At the r²SCAN level, orthorhombic Mg5Pd2 [Ibam] shows a 450 nm reflectance of 72 %, a 550 nm reflectance of 77 %, a 633 nm reflectance of 84 % and a 650 nm reflectance of 85 %.
According to r²SCAN, tetragonal Mg3WPd12 [P4/mmm] has a 450 nm reflectance of 58 %, a 550 nm reflectance of 58 %, a 633 nm reflectance of 64 % and a 650 nm reflectance of 65 %.
According to r²SCAN, orthorhombic YPtZn2 [Cmcm] has a 450 nm reflectance of 51 %, a 550 nm reflectance of 55 %, a 633 nm reflectance of 61 % and a 650 nm reflectance of 63 %.
According to r²SCAN, orthorhombic SrRh3BAs [Cmcm] has a 450 nm reflectance of 43 %, a 550 nm reflectance of 51 %, a 633 nm reflectance of 51 % and a 650 nm reflectance of 51 %.
According to r²SCAN, orthorhombic ZrTiIr [Pnma] has a 450 nm reflectance of 45 %, a 550 nm reflectance of 48 %, a 633 nm reflectance of 53 % and a 650 nm reflectance of 52 %.
According to r²SCAN, orthorhombic Ni12SnB5 [Immm] has a 450 nm reflectance of 53 %, a 550 nm reflectance of 58 %, a 633 nm reflectance of 61 % and a 650 nm reflectance of 61 %.
At the r²SCAN level, NbRhPtCu [I-4m2] shows a 450 nm reflectance of 55 %, a 550 nm reflectance of 55 %, a 633 nm reflectance of 55 % and a 650 nm reflectance of 55 %.
At the r²SCAN+U level, double perovskite Sr2NiReO6 shows a 450 nm reflectance of 19 %, a 550 nm reflectance of 18 %, a 633 nm reflectance of 16 % and a 650 nm reflectance of 15 %.
According to r²SCAN, tetragonal Pd4Au3Ga [I4/mmm] has a 450 nm reflectance of 55 %, a 550 nm reflectance of 60 %, a 633 nm reflectance of 64 % and a 650 nm reflectance of 64 %.
According to r²SCAN, orthorhombic CaIrSi2 [Cmcm] has a 450 nm reflectance of 39 %, a 550 nm reflectance of 40 %, a 633 nm reflectance of 51 % and a 650 nm reflectance of 53 %.
At the r²SCAN level, tetragonal GaHfS [P4/nmm] shows a 450 nm reflectance of 34 %, a 550 nm reflectance of 42 %, a 633 nm reflectance of 40 % and a 650 nm reflectance of 41 %.
At the r²SCAN level, orthorhombic ScMgGaSn [Pmmm] shows a 450 nm reflectance of 58 %, a 550 nm reflectance of 64 %, a 633 nm reflectance of 64 % and a 650 nm reflectance of 65 %.